According to DFT-PBEsol, YbTiWO6 (space group P4mm) has a formation enthalpy of -2.79 eV/atom. According to PET-OMat-S (machine-learned potential), Pt2PdRuSi4 (space group Pm) has a formation enthalpy of -0.65 eV/atom. At the PET-MAD-S 1.6 (machine-learned potential) level, Mg2Zn3SeTe4 (space group Imm2, No. 44) shows a formation enthalpy of -0.84 eV/atom. According to vdW-DF, NbWSe3Te (space group P3m1, No. 156) (remark: doubtful: it includes the strain energy of another functional's geometry) has a formation enthalpy of -0.44 eV/atom. At the WC level, NiCu3As2 (space group P-4m2, No. 115) shows a formation enthalpy of -0.01 eV/atom. In the lab, LaIn3 (Pm-3m) shows a formation enthalpy of -49.94 kcal/mol (AuCu3 type, 298 K, DTA). At the SCAN level, LaIn3 (space group Pm-3m, No. 221) (remark: doubtful: it includes the strain energy of another functional's geometry) shows a formation enthalpy of -0.63 eV/atom. At the DFT-PBEsol level, Hg4BeSeTe4 (space group R3m) shows a formation enthalpy of -0.12 eV/atom. According to DFT (r2SCAN), a sheet of SnTa2S4Se2 (remark: doubtful: it includes the strain energy of another functional's geometry) has a formation enthalpy of -0.78 eV/atom.